{"formula": "gas-phase reaction CuF2 → CuF + F", "xc": "PBE0-D3(BJ)", "Cu-L bond length in the reactant (L = leaving ligand, bound through F) [Å]": 1.717, "total bond order to the leaving ligand (Wiberg-Mayer analysis)": 0.44, "relaxed force constant of the cleaved bond, before cleavage [N/m]": 429, "Bader charge of the leaving ligand in the reactant [e]": -0.69, "vertical electronic dissociation energy (unrelaxed fragments) [kJ mol⁻¹]": 374}